Computed values

FeIr₂Zn in C2/m | r2SCAN + SOC | orbital moments (spins along [1 0 0.53], Ir) 0.020 μB | orbital moments (spins along b, Ir) 0.048 μB
BiClTe on HfNCl | HSE06 with a spin-orbit shift | calculated lower sheet's gap 3.373 eV | calculated upper sheet's gap 1.337 eV
Ag₂Zr(SeO₃)₂F₂ in Cmce, Nb dopant on a Zr site, in equilibrium with the host's decomposition products | r2SCAN with HSE06 band edges (remark: further charges may be stable) | formation energy with Fermi level in mid gap 1.26 eV
CuHg2GaTe4 in I-42m | HSE06 + SOC | undoped Seebeck coefficient (300 K) -456 μV/K | undoped Seebeck coefficient (600 K) -250 μV/K | undoped Seebeck coefficient (900 K) -168 μV/K
MnTiS₃ in R3̄ | r²SCAN | Neel temperature 84 K | mean field temperature 106 K | Curie Weiss temperature -149 K | magnon bandwidth 13 meV | slowest magnon speed 4.7 km/s
Sn2TeSe in R-3m, 119Sn Mössbauer spectrum | r2SCAN+rVV10 | field gradient Vzz (Sn) -0.142 ×10²¹ V/m²
14H-SiC in P3m1, electrons | HSE06 + SOC | highest power factor over relaxation time (300 K) 6.7 ×10¹⁰ W/(m K² s) | highest power factor over relaxation time (600 K) 21 ×10¹⁰ W/(m K² s) | highest power factor over relaxation time (900 K) 40 ×10¹⁰ W/(m K² s)
AuGa2 on AlGaAs2(001) | r²SCAN | interface energy 0.67 J/m²
V₂RhIr in P4/mmm | r²SCAN | field gradient Vzz (Ir) 10.5 ×10²¹ V/m² | field gradient's asymmetry (Ir) 0.26 | quadrupole coupling size (Ir) 207 MHz | highest NQR line (Ir) 105 MHz
RbAuBr₂ in R3̄m | r2SCAN+rVV10 | field gradient Vzz (Au) -37.2 ×10²¹ V/m² | field gradient's asymmetry (Au) 0.00
SrCaMnTiO₆ in P4mm | r2SCAN + SOC | orbital moments (spins along c, Mn) -0.017 μB | orbital moments (spins along a, Mn) -0.015 μB
La₆ReCl₁₀ in P1 | r2SCAN+rVV10 | volume 29.4 Å³/atom